Mn2Ga2Se5 (P-3m1) / r2SCAN+rVV10 (remark: not the ground state) / formation energy: -0.8 eV/atom
Pt$_{2}$Ni$_{3}$CuAl$_{6}$ (Amm2) / SCAN (remark: doubtful: it includes the strain energy of another functional's geometry) / formation energy: -0.9 eV/atom
LaCuCoP2 (I-4m2) / PET-OMat-S (machine-learned potential) / formation energy: -0.8 eV/atom
CdZn$_{2}$HgTe$_{4}$ (I$\bar{4}$) / r2SCAN / formation energy: -0.5 eV/atom
Sn2Ge3Se5 (Immm) / r2SCAN / formation energy: -0.2 eV/atom
Ti$_{8}$Mn$_{3}$Ag (P4/mmm) / HSE06 / formation energy: 0.2 eV/atom
Ta$_{2}$TiVO$_{8}$ (Cmmm) / HSE06 / formation energy: -2.9 eV/atom
ZnAl$_{2}$GeN$_{4}$ (I$\bar{4}$2m) / LDA / formation energy: -1.1 eV/atom
LaCoSi$_{2}$ (Cmcm) / r2SCAN / formation energy: -0.7 eV/atom
In4P2BiSb (Pm), Pm order with 50% unlike pairs / PET-MAD-S 1.6 (machine-learned potential) / formation energy: -0.2 eV/atom
Hf$_{3}$FeRh$_{2}$ (P4/mmm) / r2SCAN (remark: doubtful) / formation energy: -0.7 eV/atom
C15 TaV$_{2}$ / RPA@r2SCAN / formation energy: -0.1 eV/atom
MgCd2Y3Au2Ag (Ama2) / r2SCAN+rVV10 / formation energy: -0.6 eV/atom
CoNi$_{3}$Ag$_{4}$ (R3m) / PET-OMat-S (machine-learned potential) / formation energy: 0.3 eV/atom
CsVSb (P4/nmm) / PBEsol / formation energy: -0.1 eV/atom
antiperovskite Sr$_{3}$SnO / optB88-vdW / formation energy: -1.8 eV/atom
Mg$_{2}$CuAlTe$_{4}$ (I$\bar{4}$2m) / LDA / formation energy: -0.6 eV/atom
VC (vanadium carbide) (P6$_{3}$/mmc), B4-type starting model / RPA@r2SCAN (remark: doubtful: it includes the strain energy of another functional's geometry) / formation energy: -0.3 eV/atom [experiment: VC (Fm-3m): formation enthalpy -100.9 kJ/mol (298 K)]
HfPtGe (Pnma) / vdW-DF2 / formation energy: -0.6 eV/atom
HfTa2VC3 (R3m) / RPA@r2SCAN / formation energy: -0.6 eV/atom
In$_{2}$B$_{4}$PSb$_{5}$ (Cm) / PET-OMat-S (machine-learned potential) / formation energy: 0.4 eV/atom
In$_{3}$GaSn$_{4}$ (Cmmm) / PBEsol / formation energy: 0.0 eV/atom
Y3ScO6 (R-3) / vdW-DF2 (remark: doubtful: it includes the strain energy of another functional's geometry) / formation energy: -4.0 eV/atom
V$_{2}$Pd$_{3}$Au$_{3}$ (Fmmm) / WC (remark: doubtful: it includes the strain energy of another functional's geometry) / formation energy: -0.1 eV/atom